Within vdW-DF-C09, a V_Zn⁰ center in KZnP (space group P63/mmc, no. 194) (under -1% of biaxial strain in the (0001) plane, 24-atom cell, from the pure elements) is found to have an energy of formation of 2.18 eV.
A V_La⁰ center in La2PbSnO6 (space group R-3, no. 148) (30-atom cell, from the pure elements) was studied in PBE, where its energy of formation equals 9.31 eV.
Within SevenNet-0 (machine-learned potential), a neutral Li interstitial in YAlO3 (space group Imma) (40-atom cell, from the pure elements) is found to have an energy of formation of 2.82 eV.
Within MACE-MPA-0 (machine-learned potential), a Zr_i⁰ center in ordered Zr0.5Ti0.5Si2 (space group Amm2, no. 38) (30-atom cell, from the pure elements) is found to have an energy of formation of 3.64 eV.
A P_N⁰ center (site 4 of 4) in B3N2P (space group Cm, no. 8) (36-atom cell, from the pure elements) was studied in r2SCAN (remark: doubtful: it includes the strain energy of another functional's geometry), where its energy of formation equals 3.26 eV.
Within PBE, a Ti_Pb⁰ center in PbTiO2S (space group P4mm, no. 99) (30-atom cell, from the pure elements) is found to have an energy of formation of -2.13 eV.
Within PET-OMAD-S (machine-learned potential), a neutral Se vacancy (next to 3 Ta) in TaMoSe4 (space group P-6m2) (24-atom cell, from the pure elements) (remark: doubtful: it includes the strain energy of another functional's geometry) is found to have an energy of formation of 2.84 eV.
Within PBE, a V_N⁰ center in Ge3N4 (space group I-43d, no. 220) (28-atom cell, Ge-rich) is found to have an energy of formation of 2.34 eV.
A neutral O vacancy (site 2 of 4) in Mg3ZnO4 (space group Pmm2) (under +0.75% of biaxial strain in the (010) plane ({0001} on the underlying hexagonal axes), 32-atom cell, from the pure elements) was studied in MS2 (remark: doubtful: it includes the strain energy of another functional's geometry), where its energy of formation equals 5.22 eV.
A V_S⁰ center (site 1 of 2) in Li3BS3 (space group Pnma, no. 62) (28-atom cell, from the pure elements) was studied in PBEsol, where its energy of formation equals 3.88 eV.
Within PBE, a V_Be⁰ center (site 1 of 3) in Be3Cu (space group C2/m, no. 12) (24-atom cell, Cu-rich) (remark: doubtful: it includes the strain energy of another functional's geometry) is found to have an energy of formation of 0.66 eV.
A V_Si⁰ center in Ta2Si (space group I4/mcm, no. 140) (24-atom cell, Ta-rich) was studied in PET-MAD-S 1.6 (machine-learned potential), where its energy of formation equals 1.30 eV.
Within SevenNet-0 (machine-learned potential), a neutral Hg interstitial in BaHg (space group Pm-3m) (32-atom cell, Ba-rich) is found to have an energy of formation of 2.04 eV.
A V_Na⁰ center (site 2 of 2) in Na2MgSiO4 (space group Pc, no. 7) (32-atom cell, from the pure elements) was studied in PBE, where its energy of formation equals 4.15 eV.
A B_i⁰ center in Na3BN2 (space group P21/c, no. 14) (24-atom cell, from the pure elements) was studied in PBE, where its energy of formation equals 2.63 eV.
Within PBEsol+D3, a Si_Ge⁰ center in ordered Ge1.5Si1.5N4 (space group P-6, no. 174) (28-atom cell, from the pure elements) (remark: doubtful: it includes the strain energy of another functional's geometry) is found to have an energy of formation of -2.73 eV.
A neutral Te vacancy in PtTe (space group R-3m) (under -1% of biaxial strain in the (0001) plane, 28-atom cell, Te-rich) was studied in PBEsol (remark: doubtful: it includes the strain energy of another functional's geometry), where its energy of formation equals 2.44 eV.
A V_Hf⁰ center (site 2 of 3) in Hf3Zr2CN4 (space group Cm, no. 8) (30-atom cell, from the pure elements) was studied in LDA (remark: doubtful: it includes the strain energy of another functional's geometry), where its energy of formation equals 4.71 eV.
Within PET-OMat-S (machine-learned potential), a H_i⁰ center in TiH (space group Fm-3m, no. 225) (54-atom cell, H-rich) is found to have an energy of formation of -0.22 eV.
Within r²SCAN+D4, a neutral N vacancy (next to 3 Ga and 1 In) in InGaN2 (space group R3m) (28-atom cell, from the pure elements) is found to have an energy of formation of 2.97 eV.
Within PBE, a V_Ge⁰ center in wurtzite Si0.5Ge0.5 (space group P63mc, no. 186) (48-atom cell, Ge-rich) is found to have an energy of formation of 3.29 eV.
Within r²SCAN+D3(BJ), a V_Hg⁰ center in Ba2CuHgS4 (space group P4/mmm, no. 123) (32-atom cell, from the pure elements) is found to have an energy of formation of 1.57 eV.
A V_Mn⁰ center in Na2Mn2AsSb (space group P4mm, no. 99) (24-atom cell, from the pure elements) was studied in PBEsol, where its energy of formation equals 0.95 eV.
Within PET-OMat-S (machine-learned potential), a V_Zr⁰ center in ZrWN2 (space group P-6m2, no. 187) (32-atom cell, from the pure elements) is found to have an energy of formation of 2.78 eV.